ScZrIn (#194), (10-10) facet, d_slab = 8.6 Å by r²SCAN+D3(BJ)-ATM -> E_vac − EF 3.63 eV
Ti₃VN₄ (#65), Nb_V, 1 in every 4 substituted by r²SCAN -> density of states N(E) averaged over approximately EF ± 0.4 eV 0.460 states/eV per atom